Simulation summary

Crystal; Symmetry; System; Theory; Remark; Ballistic conductance per width [G₀/nm]; Ballistic conductance per cross-sectional area [×10¹⁵ S/m²]; Ratio to the bulk's ballistic conductance per area; Ratio to the bulk's conductivity (at the same constant relaxation time); Ratio to the clean film's ballistic conductance (along the same crystal direction)
Ir; Fm3̄m; freestanding 1.16 nm (100) film, 6 atomic layers, with 6.7 Cl atoms/nm² adsorbed in an ordered layer on the top face, 300 K, current along [001]; PBEsol + non-self-consistent spin-orbit coupling on rescaled r2SCAN geometries; not checked against measurements; 17.6; 1.19; 0.609; 0.368; 0.778